Calculated properties

[PBEsol+DMFT] rutile MoO2 in P4_2/mnm, No. 136 (remark: doubtful: the cells may differ in a second way, such as a distortion that only some of them made, so their differences needn't come from the stated change): maximum PM-phase persistent d-shell moment = 1.637 μB, max. d-shell μ_inst = 2.125 μB